Al1 Ir3 Pb2 (No. 123), cell parameters taken from Ir3Ga2Al
functional: AM05
DOS near EF (about ±0.2 eV): 0.755 states/eV per atom

Bi4 Mg1 O8 (No. 2)
functional: HSE06
remark: without LO-TO splitting
highest-frequency Γ mode without LO–TO splitting: 590 cm⁻¹

Mn7Pd (Im-3m)
functional: HSE06
DOS near EF (about ±0.2 eV): 0.461 states/eV per atom
spin polarisation in the vicinity of the Fermi level: -53.76 %
VRH shear modulus G: 42.03 GPa
Hill Young's modulus EH: 105.4 GPa
c11: 94.35 GPa
c12: 59.98 GPa

TaMoS3Te (P3m1)
functional: LDA
magnetic moment per atom: 0.00 μB/atom

Cr2Co (Fd-3m), -1.5% biaxial strain in the (111) plane, other dimensions held
functional: PET-MAD-S 1.6 (machine-learned potential)
remark: without LO-TO splitting
highest-frequency Γ mode without LO–TO splitting: 445 cm⁻¹

Ge1 I1 K1 O6 (No. 149)
functional: PBEsol
VRH shear modulus G: 30.49 GPa
Hill Young's modulus EH: 78.00 GPa
c11: 186.8 GPa
c12: 82.21 GPa
c13: 18.36 GPa

Hf1 S4 Ti1 (No. 164), biaxially strained by +2.4% in the (0001) plane
functional: r2SCAN+D3(BJ)
atomic volume: 21.4 Å3/atom

Ca1 Pd2 Sn1 (No. 12)
functional: r2SCAN
atomic volume: 21.2 Å3/atom